DFT results

1. N on O's site in amorphous InGaZnO4 of low density (5.53 g/cm³), at an O site originally bonded to Zn at 1.98 Å, In at 2.15 Å, In at 2.40 Å, In at 2.40 Å: HSE06 (relaxed in HSE06) (remark: a learned potential made the glass; not checked against measurements, and a related check on crystals missed; the RPA puts such levels lower in energy; one site in one model) (1+/1-) CTL below the CBM 0.39 eV